DFT results

Ca2Mg4Pd3Pt in Amm2 by r2SCAN meta-GGA => N(E) within ~0.4 eV of E_F 0.348 states/eV per atom, highest Γ-point phonon frequency of the simulation cell 334.0 cm^-1, mixing enthalpy with respect to I4/mmm CaMg2Pt2 and I4/mmm CaMg2Pd2 -0.742 meV/atom
rhombohedral SiSn in R-3m by OFR2 => N(E) within ~0.2 eV of E_F 0.212 states/eV per atom, mean carrier speed at the Fermi energy 4.443 10⁵ m/s
SnAsS3 in R-3 by GGA-PBEsol => electron band mass 0.44 m₀
orthorhombic Hg4S2SeTe in Amm2 by HSE06 hybrid DFT => formation energy from the elements -0.2 eV/atom
trigonal NbTa2Mo6 in P-31m by PET-OMat-S (machine-learned potential) => V/N 17 Å^3/atom
rhombohedral NaGaIn2Br6 in R-3 by r2SCAN meta-GGA (remark: without LO-TO splitting) => top zone-centre optical mode 179 cm^-1
KNaCu2Se2 in P-3m1, -2% biaxial strain in the (0001) plane by r2SCAN meta-GGA => energy difference ΔE with respect to the unstrained lattice 8.955 meV/atom, mean biaxial stress (tension positive) -3.408 GPa
B19 TiPd in Pmma by r2SCAN+SOC => N(E) within ~0.2 eV of E_F 1.045 states/eV per atom, mean carrier speed at the Fermi energy 3.215 10⁵ m/s